Calculated properties

With r2SCAN + Landauer transport, we obtain for Mn solute at the Σ9 (114)[1-10] STGB in fcc Rh (substituting for Rh, 0.82 solute atoms per nm²) (remark: this method missed its lab check on pure metals' clean boundaries; what a magnetic solute adds depends strongly on the functional; may not be converged) a spin-resolved specific resistance (spin up) of 0.899 fΩ m² and a spin-down areal resistance of 0.907 fΩ m².
With r2SCAN + Landauer transport, we obtain for the [1-10]-axis Σ11 (113) symmetric tilt CSL boundary with manganese solute atoms in body-centred cubic molybdenum (substituting for Mo, 1.01 solute atoms per nm²) (remark: this method missed its lab check on pure metals' clean boundaries; what a magnetic solute adds depends strongly on the functional; the functionals differ on the solute's moment; may not be converged) a spin-resolved specific resistance (spin up) of 1.81 fΩ m² and a spin-down areal resistance of 1.77 fΩ m².